Calculations on SnSeS₄ (#10) with optB88-vdW yield a volume of 22.5 Å³/atom.
With PET-OMAD-S (machine-learned potential), we obtain for cesium rubidium telluride (CsRbTe) (#216) a lowest optical phonon at the zone centre (negative if imaginary) of 61.71 cm⁻¹.
With hybrid DFT (HSE06), we obtain for intermetallic AgCuGa₄ (#123) a density of states within about 0.2 eV of the Fermi level of 0.253 states/eV per atom.
With DFT (PBEsol), we obtain for Ti₄Ru₄C₃N (#107) (remark: without LO-TO splitting) a top optical phonon of 702 cm-1.